Calculated properties

We ran DFT-r2SCAN on an O vacancy with added 2 H near the interface of orthorhombic Hf0.5Zr0.5O2(100) on amorphous SiO2 (depth into orthorhombic Hf0.5Zr0.5O2 from interface 1: 0.3 Å) (remark: one site in one model; the same calculation in HSE06 missed its lab check) and found that its CTL (+2/0) relative to the o-Hf0.5Zr0.5O2 VBM is 3.01 eV and its CTL (0/-2) relative to the o-Hf0.5Zr0.5O2 VBM is 4.16 eV.